{"compound": "superfluorous phase B (Mg10Si3O14F4)", "method": "r2SCAN", "rms displacement of Mg along the a axis at 298 K [Å]": 0.066, "square root of the b-axis mean-square displacement of Mg at 298 K [Å]": 0.069, "rms displacement of Mg along c at 298 K [Å]": 0.068, "rms displacement of Si along the a axis at 298 K [Å]": 0.058, "square root of the b-axis mean-square displacement of Si at 298 K [Å]": 0.054, "rms displacement of Si along c at 298 K [Å]": 0.052}
{"compound": "PbCs2O2", "space_group": "P-1", "method": "r2SCAN+rVV10", "rms displacement of O along the a axis at 298 K [Å]": 0.133, "square root of the b-axis mean-square displacement of O at 298 K [Å]": 0.156, "rms displacement of O along c at 298 K [Å]": 0.150}
{"compound": "wurtz-stannite CdAg2GeS4", "method": "r2SCAN", "rms displacement of Ge along the a axis at 298 K [Å]": 0.105, "square root of the b-axis mean-square displacement of Ge at 298 K [Å]": 0.110, "rms displacement of Ge along c at 298 K [Å]": 0.107, "rms displacement of S along the a axis at 298 K [Å]": 0.134, "square root of the b-axis mean-square displacement of S at 298 K [Å]": 0.127, "rms displacement of S along c at 298 K [Å]": 0.127}
{"compound": "LiRbSO4", "space_group": "P21/c", "method": "r2SCAN", "rms displacement of Rb along the a axis at 298 K [Å]": 0.154, "square root of the b-axis mean-square displacement of Rb at 298 K [Å]": 0.136, "rms displacement of Rb along c at 298 K [Å]": 0.159, "rms displacement of Li along the a axis at 298 K [Å]": 0.131, "square root of the b-axis mean-square displacement of Li at 298 K [Å]": 0.132, "rms displacement of Li along c at 298 K [Å]": 0.130}
{"compound": "ScY5N6", "space_group": "C2/m", "method": "r2SCAN", "rms displacement of N along the a axis at 298 K [Å]": 0.071, "square root of the b-axis mean-square displacement of N at 298 K [Å]": 0.072, "rms displacement of N along c at 298 K [Å]": 0.072}
{"compound": "U3NiO10", "space_group": "P-1", "method": "r2SCAN+U", "rms displacement of Ni along the a axis at 298 K [Å]": 0.074, "square root of the b-axis mean-square displacement of Ni at 298 K [Å]": 0.076, "rms displacement of Ni along c at 298 K [Å]": 0.064, "rms displacement of U along the a axis at 298 K [Å]": 0.064, "square root of the b-axis mean-square displacement of U at 298 K [Å]": 0.060, "rms displacement of U along c at 298 K [Å]": 0.062}
{"compound": "AuCuS", "space_group": "Cmcm", "method": "r2SCAN", "rms displacement of S along the a axis at 298 K [Å]": 0.136, "square root of the b-axis mean-square displacement of S at 298 K [Å]": 0.178, "rms displacement of S along c at 298 K [Å]": 0.165}
{"compound": "ordered ZnTe0.5Se0.5", "space_group": "I-42d", "method": "r2SCAN+rVV10", "rms displacement of Zn along c at 298 K [Å]": 0.117, "square root of the mean-square displacement (MSD) of Zn along an axis normal to c at 298 K [Å]": 0.117, "rms displacement of Te along c at 298 K [Å]": 0.100, "square root of the mean-square displacement (MSD) of Te along an axis normal to c at 298 K [Å]": 0.100, "rms displacement of Se along c at 298 K [Å]": 0.098, "square root of the mean-square displacement (MSD) of Se along an axis normal to c at 298 K [Å]": 0.100}
{"compound": "Cd2MgS3", "space_group": "Imm2", "method": "r2SCAN", "rms displacement of Mg along the a axis at 298 K [Å]": 0.116, "square root of the b-axis mean-square displacement of Mg at 298 K [Å]": 0.116, "rms displacement of Mg along c at 298 K [Å]": 0.118, "rms displacement of Cd along the a axis at 298 K [Å]": 0.126, "square root of the b-axis mean-square displacement of Cd at 298 K [Å]": 0.128, "rms displacement of Cd along c at 298 K [Å]": 0.128}
{"compound": "MoTiCu6Se8", "space_group": "P-42m", "method": "r2SCAN", "rms displacement of Cu along c at 298 K [Å]": 0.118, "square root of the mean-square displacement (MSD) of Cu along an axis normal to c at 298 K [Å]": 0.118, "rms displacement of Ti along c at 298 K [Å]": 0.085, "square root of the mean-square displacement (MSD) of Ti along an axis normal to c at 298 K [Å]": 0.087, "rms displacement of Mo along c at 298 K [Å]": 0.082, "square root of the mean-square displacement (MSD) of Mo along an axis normal to c at 298 K [Å]": 0.082}
{"compound": "ordered Cd0.5Zn0.5Se", "space_group": "I-42d", "method": "r2SCAN+rVV10", "rms displacement of Cd along c at 298 K [Å]": 0.137, "square root of the mean-square displacement (MSD) of Cd along an axis normal to c at 298 K [Å]": 0.131, "rms displacement of Zn along c at 298 K [Å]": 0.120, "square root of the mean-square displacement (MSD) of Zn along an axis normal to c at 298 K [Å]": 0.123, "rms displacement of Se along c at 298 K [Å]": 0.111, "square root of the mean-square displacement (MSD) of Se along an axis normal to c at 298 K [Å]": 0.110}
{"compound": "Sc2Cu2Ba4O9", "space_group": "Fmmm", "method": "r2SCAN", "rms displacement of Ba along the a axis at 298 K [Å]": 0.089, "square root of the b-axis mean-square displacement of Ba at 298 K [Å]": 0.087, "rms displacement of Ba along c at 298 K [Å]": 0.079, "rms displacement of Cu along the a axis at 298 K [Å]": 0.095, "square root of the b-axis mean-square displacement of Cu at 298 K [Å]": 0.078, "rms displacement of Cu along c at 298 K [Å]": 0.068}
{"compound": "PdPtF6", "space_group": "P21/c", "method": "r2SCAN", "rms displacement of F along the a axis at 298 K [Å]": 0.122, "square root of the b-axis mean-square displacement of F at 298 K [Å]": 0.129, "rms displacement of F along c at 298 K [Å]": 0.126}
{"compound": "UO2Cl2", "space_group": "Pnma", "method": "r2SCAN", "rms displacement of Cl along the a axis at 298 K [Å]": 0.167, "square root of the b-axis mean-square displacement of Cl at 298 K [Å]": 0.100, "rms displacement of Cl along c at 298 K [Å]": 0.152}
{"compound": "NbGdO4", "space_group": "P2/c", "method": "r2SCAN", "rms displacement of O along the a axis at 298 K [Å]": 0.078, "square root of the b-axis mean-square displacement of O at 298 K [Å]": 0.079, "rms displacement of O along c at 298 K [Å]": 0.081}
{"compound": "MgSiP2", "space_group": "Pna21", "method": "r2SCAN", "rms displacement of P along the a axis at 298 K [Å]": 0.094, "square root of the b-axis mean-square displacement of P at 298 K [Å]": 0.086, "rms displacement of P along c at 298 K [Å]": 0.088}
{"compound": "La2SiO4CN2", "space_group": "P21/c", "method": "r2SCAN", "rms displacement of N along the a axis at 298 K [Å]": 0.091, "square root of the b-axis mean-square displacement of N at 298 K [Å]": 0.092, "rms displacement of N along c at 298 K [Å]": 0.107}
{"compound": "SrGeTeO6", "space_group": "P312", "method": "r2SCAN", "rms displacement of Sr along c at 298 K [Å]": 0.073, "square root of the mean-square displacement (MSD) of Sr along an axis normal to c at 298 K [Å]": 0.091, "rms displacement of Ge along c at 298 K [Å]": 0.079, "square root of the mean-square displacement (MSD) of Ge along an axis normal to c at 298 K [Å]": 0.061, "rms displacement of Te along c at 298 K [Å]": 0.073, "square root of the mean-square displacement (MSD) of Te along an axis normal to c at 298 K [Å]": 0.057}
{"compound": "Mo2La5O12", "space_group": "P1", "method": "r2SCAN+U", "rms displacement of O along the a axis at 298 K [Å]": 0.084, "square root of the b-axis mean-square displacement of O at 298 K [Å]": 0.085, "rms displacement of O along c at 298 K [Å]": 0.086}
{"compound": "Sr3Ga3NbSi2O14", "space_group": "P321", "method": "r2SCAN", "rms displacement of Si along c at 298 K [Å]": 0.071, "square root of the mean-square displacement (MSD) of Si along an axis normal to c at 298 K [Å]": 0.073, "rms displacement of O along c at 298 K [Å]": 0.090, "square root of the mean-square displacement (MSD) of O along an axis normal to c at 298 K [Å]": 0.100}
{"compound": "Tl6TeO6", "space_group": "R-3", "method": "r2SCAN", "rms displacement of Tl along c at 298 K [Å]": 0.146, "square root of the mean-square displacement (MSD) of Tl along an axis normal to c at 298 K [Å]": 0.157, "rms displacement of Te along c at 298 K [Å]": 0.101, "square root of the mean-square displacement (MSD) of Te along an axis normal to c at 298 K [Å]": 0.104, "rms displacement of O along c at 298 K [Å]": 0.131, "square root of the mean-square displacement (MSD) of O along an axis normal to c at 298 K [Å]": 0.137}
{"compound": "MgFeCrO4", "space_group": "P4122", "method": "r2SCAN+U", "rms displacement of O along c at 298 K [Å]": 0.069, "square root of the mean-square displacement (MSD) of O along an axis normal to c at 298 K [Å]": 0.069}
{"compound": "CrZnP2O7", "space_group": "P-1", "method": "r2SCAN+U", "rms displacement of P along the a axis at 298 K [Å]": 0.071, "square root of the b-axis mean-square displacement of P at 298 K [Å]": 0.063, "rms displacement of P along c at 298 K [Å]": 0.072, "rms displacement of O along the a axis at 298 K [Å]": 0.094, "square root of the b-axis mean-square displacement of O at 298 K [Å]": 0.089, "rms displacement of O along c at 298 K [Å]": 0.101}
{"compound": "SmSr2SbO6", "space_group": "P21/c", "method": "r2SCAN", "rms displacement of Sr along the a axis at 298 K [Å]": 0.086, "square root of the b-axis mean-square displacement of Sr at 298 K [Å]": 0.087, "rms displacement of Sr along c at 298 K [Å]": 0.087, "rms displacement of Sm along the a axis at 298 K [Å]": 0.064, "square root of the b-axis mean-square displacement of Sm at 298 K [Å]": 0.063, "rms displacement of Sm along c at 298 K [Å]": 0.065}
{"compound": "KLiHfF6", "space_group": "P-31c", "method": "r2SCAN", "rms displacement of F along c at 298 K [Å]": 0.182, "square root of the mean-square displacement (MSD) of F along an axis normal to c at 298 K [Å]": 0.163}
{"compound": "Cu2AlBSe4", "space_group": "I-4", "method": "r2SCAN", "rms displacement of Se along c at 298 K [Å]": 0.085, "square root of the mean-square displacement (MSD) of Se along an axis normal to c at 298 K [Å]": 0.083}
{"compound": "ZnPdPr", "space_group": "P-62m", "method": "r2SCAN", "rms displacement of Pr along c at 298 K [Å]": 0.098, "square root of the mean-square displacement (MSD) of Pr along an axis normal to c at 298 K [Å]": 0.097, "rms displacement of Pd along c at 298 K [Å]": 0.109, "square root of the mean-square displacement (MSD) of Pd along an axis normal to c at 298 K [Å]": 0.109, "rms displacement of Zn along c at 298 K [Å]": 0.110, "square root of the mean-square displacement (MSD) of Zn along an axis normal to c at 298 K [Å]": 0.124}
{"compound": "Ag2SiTe3", "space_group": "Cmc21", "method": "r2SCAN+rVV10", "rms displacement of Te along the a axis at 298 K [Å]": 0.145, "square root of the b-axis mean-square displacement of Te at 298 K [Å]": 0.145, "rms displacement of Te along c at 298 K [Å]": 0.142}
{"compound": "RhLaBa3O6", "space_group": "R-3c", "method": "r2SCAN", "rms displacement of Ba along c at 298 K [Å]": 0.082, "square root of the mean-square displacement (MSD) of Ba along an axis normal to c at 298 K [Å]": 0.081, "rms displacement of La along c at 298 K [Å]": 0.064, "square root of the mean-square displacement (MSD) of La along an axis normal to c at 298 K [Å]": 0.075, "rms displacement of Rh along c at 298 K [Å]": 0.058, "square root of the mean-square displacement (MSD) of Rh along an axis normal to c at 298 K [Å]": 0.064}
{"compound": "LaInAs2O8", "space_group": "I-4", "method": "r2SCAN", "rms displacement of O along c at 298 K [Å]": 0.103, "square root of the mean-square displacement (MSD) of O along an axis normal to c at 298 K [Å]": 0.090}
{"compound": "Mn2VSe6", "space_group": "C2/m", "method": "r2SCAN+rVV10", "rms displacement of Se along the a axis at 298 K [Å]": 0.110, "square root of the b-axis mean-square displacement of Se at 298 K [Å]": 0.093, "rms displacement of Se along c at 298 K [Å]": 0.108}
{"compound": "HfCa2O4", "space_group": "Pbam", "method": "r2SCAN", "rms displacement of O along the a axis at 298 K [Å]": 0.073, "square root of the b-axis mean-square displacement of O at 298 K [Å]": 0.079, "rms displacement of O along c at 298 K [Å]": 0.071}